Simulation summary

Within r2SCAN+rVV10, the reaction ZnEt2 → ZnEt* + Et* (ZnEt2 = diethylzinc) on clean Mo(110) surface (1.12 nm² of surface per supercell) (remark: the saddle may be that of another motion) is found to have a Zn–C separation at the saddle point for the bond that breaks of 2.35 Å and a lower bound on the imaginary frequency along the reaction coordinate at the transition state of 68 cm^-1.